crystal  case  method  remark  result
OH-terminated α-cristobalite SiO₂(101) (4.9 single silanols/nm²)  etch step (*O)2SiF2 + HF(g) + H2O(g) → (*O)SiF3 + *OH + H2O(g) (HF breaking the Si-O back bond, with H2O as the proton's relay; once the site has reacted with 1 HF), surface area of 1.63 nm² per cell  RPBE//r2SCAN+rVV10  not checked against measurements  initial-state coadsorption energy E_coads for both molecules (negative values indicate binding) -0.70 eV; ΔE_rxn (separated reactants → separated products) -0.03 eV; reaction energy ΔE = E(separated products) − E(separated reactants), best site found -0.29 eV; final-state energy before desorption, relative to the separated reactants -0.35 eV; reaction energy of the product desorption step 0.32 eV
Si(111), with one H on each top Si atom  etch step (*Si)SiCl3 + HF(g) + H2O(g) → *SiH + H2O(g) + SiCl3F(g) (HF breaking the last Si-Si back bond, with H2O as the proton's relay), 1.15 nm² cell  RPBE//r2SCAN+rVV10  not checked against measurements  initial-state coadsorption energy E_coads for both molecules (negative values indicate binding) -0.25 eV; ΔE_rxn (separated reactants → separated products) -1.42 eV; final-state energy before desorption, relative to the separated reactants -1.23 eV; energy change on desorption of both gaseous products -0.19 eV